DFT results

At the DFT (r2SCAN) level, Mn2Fe(CN)6 in P-31m (remark: without LO-TO splitting) shows a maximum zone-center phonon frequency (no LO-TO splitting) of 2142 cm-1.
At the DFT (r2SCAN) level, K<sub>2</sub>Nd<sub>2</sub>IrO<sub>7</sub> in No. 167 shows an ω<sub>max</sub> of 705 cm-1, a centroid of the phonon DOS of 293 cm-1, a Debye temperature from the mean phonon frequency of 563 K, a width of the widest forbidden frequency range between phonon bands of 54 cm-1, a ZPVE of 54.6 meV per atom and a specific heat capacity at constant volume c<sub>V</sub> (T = 298 K) of 0.366 J g⁻¹ K⁻¹.
At the r2SCAN+rVV10 level, Ba3Al3P5 in R-3c (remark: without LO-TO splitting) shows a maximum zone-center phonon frequency (no LO-TO splitting) of 465 cm-1.
At the HSE06 + SOC level, valence-band holes in SrGaPO in No. 186 shows a max. power factor/τ (Seebeck magnitude ≥ 100 μV/K, T = 300 K) of 11 ×10¹⁰ W/(m K² s).
At the DFT (r2SCAN) level, Cu3PS4 in Pmn21 shows a largest ω<sub>LO</sub> among the polar modes of 505 cm-1.
According to DFT (r2SCAN), BiMgO2F in P4mm has a largest ω<sub>LO</sub> among the polar modes of 617 cm-1.
At the DFT (r2SCAN) level, BaSrMgTeO<sub>6</sub> in No. 216 shows a mean polar LO phonon energy of 55 meV.
At the HSE06 + SOC level, valence-band holes in W<sub>2</sub>MoSe<sub>4</sub>S<sub>2</sub> in No. 156 shows a S (300 K, doping 1e+18 cm⁻³) of 423 uV/K, a S (300 K, doping 1e+19 cm⁻³) of 225 uV/K, a S (300 K, doping 1e+20 cm⁻³) of 62 uV/K and a S (300 K, doping 1e+21 cm⁻³) of 28 uV/K.
At the r2SCAN+rVV10 level, C<sub>4</sub>H<sub>4</sub>CoN<sub>2</sub>O<sub>6</sub>V<sub>2</sub> in No. 15 shows a 1D u<sub>rms</sub>(Co) at 0 K of 0.043 angstrom, a 1D u<sub>rms</sub>(V) at 0 K of 0.038 angstrom, a 1D u<sub>rms</sub>(C) at 0 K of 0.067 angstrom, a 1D u<sub>rms</sub>(O) at 0 K of 0.062 angstrom, a 1D u<sub>rms</sub>(N) at 0 K of 0.061 angstrom and a 1D u<sub>rms</sub>(H) at 0 K of 0.140 angstrom.
According to r2SCAN+rVV10, BaSrMgAs<sub>2</sub> in No. 36 has a calculated minimum vertical gap between the valence and conduction bands of 1.44 eV.
At the r2SCAN + SOC level, Cu<sub>4</sub>TiTe<sub>4</sub> in No. 121 (remark: The undoped crystal's own electrons and holes change the coefficient by 10 μV/K or more up to 10¹⁹ per cm³ at 900 K, and the second set's often at heavier doping and lower temperature too. Those values hang on the gap, and on giving electrons and holes the same relaxation time. r2SCAN usually makes a gap too narrow. HSE06 gives these bands a gap of 1.47 eV) shows a n<sub>i</sub>(600 K) of 1.8e+16 cm⁻³ and a n<sub>i</sub>(900 K) of 1.1e+18 cm⁻³.
At the r2SCAN+rVV10 level, Au2InTe3 in Cc (at 300 K) (remark: metallic, and in good metals electrons carry most of the heat; the lattice part leaves out scattering by electrons, so may be too high) shows a phonon thermal conductivity of 0.89 W/m·K, an isotope-pure lattice thermal conductivity (LTC) of 0.90 W/m·K, a κ<sub>ph</sub> with boundary scattering for 100 nm grains of 0.57 W/m·K, a phononic thermal diffusivity of 0.70 mm²/s, a constant-volume volumetric heat capacity ρc_v of 1.28 MJ/(m³ K) and a heat-capacity-weighted anharmonic linewidth (% of frequency) of 3.8.